Simulation summary

Within HSE06, Si at the Ni position (Si_Ni) in B2 nickel monoaluminide (1/16 substitution) is found to have a ΔE_sub of 2.19 eV.
Within PET-MAD-S 1.6 (machine-learned potential), Hg substituting for Al (next to 4 As) in Ga2Al4N3As3 in P3m1 (1 in 12) is found to have a ΔE_sub of 1.82 eV.
Within r2SCAN+SOC, Cd at the In position (Cd_In) (next to 4 As) in In4AlN2As3 in Cm, monoclinic (1/12 substitution) (remark: doubtful: it includes the strain energy of another functional's geometry) is found to have a ΔE_sub of 0.58 eV.
Pb at the Tl position (Pb_Tl) (12-fold site) in AgTl3Te2 in P2_1/c, monoclinic (1/12 substitution) was studied in r2SCAN+rVV10, where its ΔE_sub equals 0.75 eV.
Zn at the Si position (Zn_Si) (next to 6 Hf and 2 Si) in HfSi2 (hafnium disilicide) in C2/c, monoclinic (1/20 substitution) was studied in HSE06, where its ΔE_sub equals 0.15 eV.
Within TM, Ga substituting for Cd (3-fold site) in Cd3Tl2Sb3 in P-1 (1 in 12) (remark: doubtful: it includes the strain energy of another functional's geometry) is found to have a ΔE_sub of 0.35 eV.
Within PBEsol, Li substituting for Pd (site 1 of 5) in NbPd14Zn in P4/mmm (1 in 28) is found to have a ΔE_sub of -0.91 eV.
Within PBEsol, Sc at the Nb position (Sc_Nb) (12-fold site) in Nb5As4 in I4/m, tetragonal (1/15 substitution) is found to have a ΔE_sub of 0.48 eV.
Within PBEsol, Ga at the Ge position (Ga_Ge) in ZrGe (zirconium monogermanide) in Pnma, orthorhombic (1/16 substitution) is found to have a ΔE_sub of 0.19 eV.
Within r2SCAN+rVV10, Ni at the Pd position (Ni_Pd) (14-fold site) in MgYPd5P2 in P4/mmm, tetragonal (1/20 substitution) is found to have a ΔE_sub of 1.03 eV.
Within r2SCAN, In at the Bi position (In_Bi) in LaCu2BiO2Se2 in P4mm, tetragonal (1/4 substitution) is found to have a ΔE_sub of 0.07 eV.
Within r2SCAN, Cd at the Ge position (Cd_Ge) in Ni2Ge (dinickel germanide) in P6_3/mmc, hexagonal (1/12 substitution) is found to have a ΔE_sub of 1.15 eV.
Sn at the In position (Sn_In) in Ni9InSb2 in P4/mmm, tetragonal (1/4 substitution) was studied in PET-OMat-S (machine-learned potential), where its ΔE_sub equals -0.41 eV.
Within LDA, Pb at the Zn position (Pb_Zn) in zinc aluminate spinel in Fd-3m, cubic (1/4 substitution) (remark: doubtful: it includes the strain energy of another functional's geometry) is found to have a ΔE_sub of 3.76 eV.
Bi at the Si position (Bi_Si) (site 9 of 10) in Sn3GeSi10 in Cm, monoclinic (1/50 substitution) was studied in r2SCAN, where its ΔE_sub equals 1.43 eV.
Within PBEsol, Ta substituting for Cu in CuBC4N4 in P-43m (1 in 4) is found to have a ΔE_sub of 1.65 eV.